| compound | symmetry | system | theory | result |
|---|---|---|---|---|
| hexagonal GaN | P6$_{3}$mc | Mn substituting for Ga at an a-type threading edge dislocation (TED), Burgers vector 1/3⟨11-20⟩, line along [0001], glide plane (1-100), core structure: 5/7 ring, one defect per 10.4 Å of line | DFT-r2SCAN | shortest interatomic distance to Mn at the core in charge state +1 1.85 Å; Löwdin Q(Mn), core site, charge state +1 1.15 e; Hirshfeld magnetic moment of Mn at the dislocation core in charge state +1 2.84 Bohr magnetons; distance of the lowest-energy site from the dislocation core centre, charge state +1 1.3 Å; excess Voronoi volume of its most stable site in the clean dislocation core, for charge state +1 12.8 % |
| Ru | P63/mmc | Mn on Ru's site at the prismatic ⟨a⟩ edge dislocation, Burgers vector 1/3⟨11-20⟩, line along [0001], glide plane (1-100), one defect per 8.5 Å of line | DFT-PBEsol | Mn nearest-neighbour distance at the dislocation core 2.47 Å; q_Löwdin(Mn) at the dislocation core 0.34 e; separation between the most favourable binding site and the centre of the dislocation core 1.6 Å; excess Voronoi volume of the lowest-energy site, evaluated in the undecorated dislocation core -4.3 % |
| cubic Mo | Im-3m | substitutional Mn on the Mo site at an edge dislocation with a ⟨100⟩ Burgers vector, dislocation with b = ⟨100⟩ lying along ⟨011⟩ in the (011) slip plane, defect–image distance 8.9 Å along the line | DFT-PBEsol | d$_{NN}$(Mn) in the bulk 2.7 Å; Löwdin charge of Mn in the bulk 0.42 e; Hirshfeld μ(Mn), bulk site 2.05 Bohr magnetons |
| cubic GaAs | F-43m | Mn_Ga at the Ga core of the 90° Shockley partial dislocation, Burgers vector 1/6⟨112⟩, line along ⟨110⟩, glide plane (111), core structure: glide set, with the double-period reconstruction, one defect per 16.0 Å of line | DFT-r2SCAN | shortest interatomic distance to Mn at the core in charge state +1 2.52 Å; Löwdin Q(Mn), core site, charge state +1 1.09 e; Hirshfeld magnetic moment of Mn at the dislocation core in charge state +1 4.38 Bohr magnetons; distance of the lowest-energy site from the dislocation core centre, charge state +1 1.0 Å; excess Voronoi volume of its most stable site in the clean dislocation core, for charge state +1 0.2 % |